DFT results

Sr6NiPt (space group P312) by r²SCAN+rVV10 → formation energy from the elements -0.24 eV atom⁻¹
Al₆NiCuRh₄ (space group No. 12) by r²SCAN → formation energy from the elements -0.90 eV atom⁻¹